DFT results

Task: estimate the r2SCAN result for ordered Ba0.75Sr0.25S (Pm-3m).
Answer: energy of mixing from SrS and BaS in the Fm-3m structure 26.58 meV/atom